Computed values

- 4H-SiC (P6_3mc), tantalum replacing silicon (TaSi), 4H, Si(k) site, q = +1: r2SCAN + T-matrix (remark: not checked against measurements; the defect's scattering is probably a little low; a charged defect's resonance can depend on the cell's size) lowest resonant phonon-scattering frequency (sharp or broad, from the scattering phase shifts) 3.5 THz
- beta-Si3N4, interstitial zinc (Zn_{i}), neutral charge state: HSE06 (partly with r2SCAN force constants) + T-matrix (remark: not checked against measurements; this method makes the pure crystal's conductivity far too high; rough, as an atom is too loosely held to be harmonic) lowest resonant phonon-scattering frequency (sharp or broad, from the scattering phase shifts) 0.74 THz